formula, symmetry, case, theory, remark, result
Pd6AuSb2, C2/m, "neutral Pd vacancy (next to 1 Au, 8 Pd and 3 Sb), 36-atom cell", DFT (PBEsol), -, DOS within ~0.4 eV of EF 0.479 states/eV per atom
CaY2ZrP4, No. 10, "Sc replacing Zr, 1 out of 4", DFT (PBEsol), -, DOS within ~0.4 eV of EF 0.223 states/eV per atom
PtSeTe, P-3m1, -, r2SCAN+D3(BJ), -, DOS within ~0.4 eV of EF 0.330 states/eV per atom
Sc2Co3Al, R-3m, -, DFT-LDA, -, DOS within ~0.4 eV of EF 1.247 states/eV per atom
Zr6GaAl, P-6m2, "neutral Zr vacancy (site 1 of 2), 24-atom cell", DFT (r2SCAN), -, DOS within ~0.4 eV of EF 0.888 states/eV per atom
CaCu6Si2, No. 123, "neutral Cu-on-Si antisite, cell size N_atoms = 36", DFT (r2SCAN), -, DOS within ~0.4 eV of EF 0.329 states/eV per atom
trigonal BaSi2, P-3m1, "Ta substituting for Ba, 5.56% Ta", DFT (r2SCAN), -, DOS within ~0.4 eV of EF 0.360 states/eV per atom
SrCuO2, Cmcm, "Nb substituting for Cu, 1 in 8", r2SCAN+SOC, -, DOS within ~0.4 eV of EF 0.253 states/eV per atom
RuRhAlSi, No. 216, "neutral Ru-on-Al antisite, cell size N_atoms = 32", SCAN, -, DOS within ~0.4 eV of EF 0.423 states/eV per atom
V5Se4, I4/m, "Rh substituting for V (12-fold site), 1 in 15", DFT (PBEsol), doubtful: it relaxed to a cell whose proportions differ from the given one's by over 8%, DOS within ~0.4 eV of EF 0.783 states/eV per atom
TaMo3Ge4Si4, No. 6, "neutral Si vacancy defect (next to 2 Ge, 2 Mo, 2 Si and 2 Ta), cell size N_atoms = 24", TM, -, DOS within ~0.4 eV of EF 0.408 states/eV per atom
Ca3YAl8, No. 156, -, DFT-LDA, -, DOS within ~0.4 eV of EF 0.533 states/eV per atom
La3SnO3, C2/m, "Bi substituting for Sn, 1 in 4", GAM, "doubtful: the average over energy may be far from the value at the Fermi level itself, and can even change the other way", DOS within ~0.4 eV of EF 0.257 states/eV per atom
TiSbSe4, -, sheet, HISS, -, DOS within ~0.4 eV of EF 0.242 states/eV per atom
IrInO4, No. 13, -, DFT (PBEsol), -, DOS within ~0.4 eV of EF 0.711 states/eV per atom; GH 66.68 GPa; Young's modulus (Voigt–Reuss–Hill average) 177.5 GPa; Voigt-Reuss-Hill Poisson ratio ν_VRH 0.331; polycrystalline P-wave velocity 5.487 km/s; transverse sound velocity vt of the polycrystalline aggregate 2.757 km/s
Zr2PdNiCu2Ga2, No. 115, -, hybrid DFT (HSE06), -, DOS within ~0.4 eV of EF 0.288 states/eV per atom
SrNiCuZn, R3m, "Cd substituting for Zn, 1 in 8", DFT (r2SCAN), -, DOS within ~0.4 eV of EF 0.481 states/eV per atom
HfNbZn2, No. 123, "Sc replacing Hf, 1 out of 8", hybrid DFT (HSE06), -, DOS within ~0.4 eV of EF 0.440 states/eV per atom
La8Ge5Sn, No. 82, -, HSE03, -, DOS within ~0.4 eV of EF 0.366 states/eV per atom
MoSi2-type Ti2Pd, -, "La replacing Ti, x_La = 25%", DFT (r2SCAN), -, DOS within ~0.4 eV of EF 1.129 states/eV per atom
AuCu5Sn3Bi3, No. 156, "neutral Au-on-Cu antisite (site 1 of 5), cell size N_atoms = 36", hybrid DFT (HSE06), -, DOS within ~0.4 eV of EF 0.343 states/eV per atom
Ti4Ni7AgAl4, P-43m, -, r2SCAN+rVV10, -, DOS within ~0.4 eV of EF 0.697 states/eV per atom
Nb2CuAl3, No. 194, -, OFR2, -, DOS within ~0.4 eV of EF 0.344 states/eV per atom
MgAg5Ga6, No. 12, "neutral Ga vacancy defect (site 2 of 2), cell size N_atoms = 36", r2SCAN+SOC, -, DOS within ~0.4 eV of EF 0.307 states/eV per atom